Computed values

With r2SCAN, we obtain for interstitial C paired with Co substituting for Cu in cubic Cu in Fm3̄m, no. 225 (108-site supercell, 4.03 Å apart, sharing 1 host neighbour, C beside 6 Cu) a nearest C–Cu separation of 1.91 angstrom.